Cs₂PbGeI₂Br₄ [I4/mmm] / PBEsol (remark: doubtful: the cell and its end members may not have kept one structure) / alloy formation enthalpy from the Fm3̄m parent compounds Cs₂PbGeI₆ and Cs₂PbGeBr₆: 6.182 meV atom⁻¹